First-principles data

c-boron nitride, Sb dopant on a B site, charge +2, no free-carrier scattering, 1e20 defects/cm³; HSE06 (partly with r²SCAN force constants) + T-matrix and Boltzmann transport (remark: the same calculation in r2SCAN missed its lab check on dopants that give free carriers; the defect's scattering is probably a little low; from a small supercell, whose images affect the defect strongly); LTC at 300 K with a 20 nm boundary MFP: 57.4 W/(m K); LTC at 300 K with a 100 nm boundary MFP: 139 W/(m K); LTC at 300 K with a 1000 nm boundary MFP: 227 W/(m K)
indium gallium zinc oxide (#160), Sc dopant on an In site, ordered model, neutral, 1e20 defects/cm³, averaged over directions; PBEsol (partly with r²SCAN force constants) + T-matrix and Boltzmann transport (remark: the same calculation in r2SCAN missed its lab check; the real, disordered material conducts heat much less well); lattice thermal conductivity at 300 K with defect scattering from the mass difference only: 22.0 W/(m K); lattice thermal conductivity κL at 300 K including only the force-constant perturbation of the defect: 22.9 W/(m K)